Simulation summary

Pt_Cd in wurtzite-stannite Cu2CdSiS4 (1 in 4) was studied in PET-OMAD-S (machine-learned potential), where its substitution energy equals 1.96 eV.
As_S (next to 2 Au) in LaAuS2 (Pc) (1 in 16) was studied in DFT-HSE06, where its substitution energy equals 1.87 eV.